Computed values

HoTaO4 (C2/c) / Meep, on r2SCAN with the gap of HSE06 / wire-grid polarisation extinction ratio for 365 nm light 0.0 dB / optical transmission through the wire-grid polarizer (WGP) at 365 nm 96 %
BaLa2O2 (I4/mmm), gap: HSE06, wavelength: 365, period: 100, width: 30, height: 150 / Meep, on PBEsol / wire-grid polarisation extinction ratio for 365 nm light 3.4 dB / optical transmission through the wire-grid polarizer (WGP) at 365 nm 60 %
Tb2NiSi3 (P6/mmm) / Meep, on r2SCAN / wire-grid polarisation extinction ratio for 365 nm light 30.5 dB / optical transmission through the wire-grid polarizer (WGP) at 365 nm 65 %
cubic nickel oxide / Meep, on r2SCAN with the gap of HSE06 / wire-grid polarisation extinction ratio for 365 nm light 0.3 dB / optical transmission through the wire-grid polarizer (WGP) at 365 nm 96 %
tetragonal diiron boride / Meep, on r2SCAN / wire-grid polarisation extinction ratio for 365 nm light 31.1 dB / optical transmission through the wire-grid polarizer (WGP) at 365 nm 67 %
ScRhGe (P-62m) / Meep, on r2SCAN / wire-grid polarisation extinction ratio for 365 nm light 29.4 dB / optical transmission through the wire-grid polarizer (WGP) at 365 nm 66 %
magnesium hexaboride (Pm-3m), gap: own, wavelength: 365, period: 100, width: 30, height: 150 / Meep, on r2SCAN / wire-grid polarisation extinction ratio for 365 nm light 13.6 dB / optical transmission through the wire-grid polarizer (WGP) at 365 nm 75 %
Hf3Sb (I-4) / Meep, on r2SCAN / wire-grid polarisation extinction ratio for 365 nm light 25.8 dB / optical transmission through the wire-grid polarizer (WGP) at 365 nm 65 %
Y2PdSb2 (P-4m2) / Meep, on r2SCAN+rVV10 / wire-grid polarisation extinction ratio for 365 nm light 27.6 dB / optical transmission through the wire-grid polarizer (WGP) at 365 nm 66 %
MgFe6Ge6 (P6/mmm) / Meep, on r2SCAN / wire-grid polarisation extinction ratio for 365 nm light 40.6 dB / optical transmission through the wire-grid polarizer (WGP) at 365 nm 63 %
Sc5P4S (I4/m) / Meep, on r2SCAN / wire-grid polarisation extinction ratio for 365 nm light 26.0 dB / optical transmission through the wire-grid polarizer (WGP) at 365 nm 66 %
Nb4GaC2 (Cmcm) / Meep, on r2SCAN / wire-grid polarisation extinction ratio for 365 nm light 36.1 dB / optical transmission through the wire-grid polarizer (WGP) at 365 nm 64 %
beta-bismuth ferrite / Meep, on r2SCAN with the gap of HSE06 / wire-grid polarisation extinction ratio for 365 nm light 10.4 dB / optical transmission through the wire-grid polarizer (WGP) at 365 nm 81 %
Cr3Rh7 (Amm2), gap: HSE06, wavelength: 365, period: 100, width: 30, height: 150 / Meep, on r2SCAN / wire-grid polarisation extinction ratio for 365 nm light 35.5 dB / optical transmission through the wire-grid polarizer (WGP) at 365 nm 72 %
Nb4Cr2Si5 (Ibam) / Meep, on r2SCAN / wire-grid polarisation extinction ratio for 365 nm light 36.7 dB / optical transmission through the wire-grid polarizer (WGP) at 365 nm 64 %
Pr2CuFeO6 (P21/c) / Meep, on r2SCAN+U with the gap of HSE06 / wire-grid polarisation extinction ratio for 365 nm light 5.8 dB / optical transmission through the wire-grid polarizer (WGP) at 365 nm 73 %